With DFT (PBEsol), we obtain for FeCo2Pd5 (space group Pm) a N(E) within ~0.4 eV of E_F of 1.011 states/eV per atom, a spin polarisation near the Fermi level of -54.92 % and a max. atomic spin moment m_s of 2.996 μ_B.
Calculations on a 2D sheet of WTiSe4 with DFT (PBEsol) yield a N(E) within ~0.4 eV of E_F of 0.550 states/eV per atom.